First-principles data

- Cs2Pt3Po4 (Fmmm): HSE calculated band gap 1.1 eV
- TiPt2 (Cmcm): r²SCAN unscreened plasma energy of free electrons 3.95 eV, least unscreened plasma energy over polarisations 2.97 eV, lowest plasmon 11.85 eV, sunlight absorbed by an opaque piece 44 %, daylight through a 10 nm film 16 %, width of hyperbolic range 0.00 eV
- ordered In0.25Ga0.75N (P-43m): r²SCAN mean Bader charge (In) 1.54 e, mean Bader charge (Ga) 1.63 e, mean Bader charge (N) -1.61 e
- BiInS3 (Ama2): r²SCAN+rVV10 hole density of states mass 2.5 m_e, effective density of valence states at 300 K 9.9e+19 per cm³, distance to the next valence band 0.24 eV
- RhAgIn2 (P4/mmm): r²SCAN (remark: elastically unstable) elastic constant (C11) 114 GPa, elastic constant (C12) 116 GPa, elastic constant (C13) 96.3 GPa, elastic constant (C33) 108 GPa, elastic constant (C44) 39.7 GPa, elastic constant (C66) 42.2 GPa
- Sc6Co2Ru (Immm): r²SCAN resistivity times mean free path along worst axis 67.6 ×10⁻¹⁶ Ω m², spin polarisation of current 12 %
- Mn3Bi2Se2 (C2/m): r²SCAN sizes of spin moments (with spin-orbit coupling, Mn) 3.83 μB, sizes of spin moments (with spin-orbit coupling, Bi) 0.23 μB, net spin moment (with spin-orbit coupling) 11.26 μB per formula unit
- EuFeTeO6 (P-31c): r²SCAN+U formation energy -2.0 eV per atom
- RbTl2UCl8 (P2/m): r²SCAN+rVV10 mean electron effective mass 17.00 electron masses
- La2TeS2 (P-3m1): r²SCAN+rVV10 bulk modulus 59 GPa
- HfZn2Ga (P4/mmm): r²SCAN states at the Fermi level 0.26 per eV per atom
- CsCuCrTe2Se (P21/m): r²SCAN+rVV10 electrons per atom (filled shells, Te 5s) 1.8, band centre from the Fermi level (filled shells, Te 5s) -11.15 eV, electrons per atom (filled shells, Te 5p) 4.6, band centre from the Fermi level (filled shells, Te 5p) -2.60 eV, electrons per atom (filled shells, Se 4p) 4.9, band centre from the Fermi level (filled shells, Se 4p) -2.71 eV
- Mg2Au4Zn (C2/m): r²SCAN unscreened plasma energy of free electrons 6.95 eV, least unscreened plasma energy over polarisations 6.11 eV, plasmonic quality −ε1/ε2 at 633 nm 1.5, sunlight absorbed by an opaque piece 21 %, daylight through a 10 nm film 30 %, width of hyperbolic range 0.00 eV
- Ba2NiRhIn4 (Amm2): r²SCAN states at the Fermi level per eV per atom of its element (Ba 5d) 0.39, states at the Fermi level per eV per atom of its element (Ni 3d) 0.47, states at the Fermi level per eV per atom of its element (Rh 4d) 0.53, states at the Fermi level per eV per atom of its element (In 5s) 0.051, states at the Fermi level per eV per atom of its element (In 5p) 0.43
- MgCoSi2O6 (C2/c): r²SCAN+U electron density of states mass 26 m_e, effective density of conduction states at 300 K 3.3e+21 per cm³, distance to the next conduction band of its spin 0.00 eV, hole mass 12 m_e, hole density of states mass 10 m_e, effective density of valence states at 300 K 8e+20 per cm³
- ZnInSn2 (P4/mmm): r²SCAN field gradient Vzz (Zn) -1.26 ×10²¹ V/m², field gradient's asymmetry (Zn) 0.00, quadrupole coupling size (Zn) 3.71 MHz, highest NQR line (Zn) 1.11 MHz, field gradient Vzz (In) 0.73 ×10²¹ V/m², field gradient's asymmetry (In) 0.00
- Cr3RuRh4 (I4/mmm): r²SCAN largest spin moment within a sphere 2.89 μB
- BiCuP2Se6 (R-3): r²SCAN+rVV10 elastic constant (C15) -6.1 GPa
- Ba3(BO3)Br3 (P-1): r²SCAN+rVV10 formation energy -2.9 eV per atom
- Zr5In3S (P63/mcm): r²SCAN electrons per atom (filled shells, S 3p) 4.4, band centre from the Fermi level (filled shells, S 3p) -5.72 eV
- Ca3Ir2B (C2/c): r²SCAN states at the Fermi level 0.41 per eV per atom
- CaTi(BO3)2 (R-3): r²SCAN bulk modulus 132 GPa
- Hf3Co8Ni (R3m): r²SCAN mean Bader charge (Hf) 1.51 e, mean Bader charge (Co) -0.52 e, mean Bader charge (Ni) -0.34 e
- VMoRh (P4/nmm): r²SCAN (remark: metallic, and in good metals electrons carry most of the heat) bulk over shear modulus 2.63, longitudinal sound speed 6.07 km/s, transverse sound speed 3.05 km/s, mean sound speed 3.42 km/s, Debye temperature 419 K, minimum lattice thermal conductivity 1.1 W/(m K)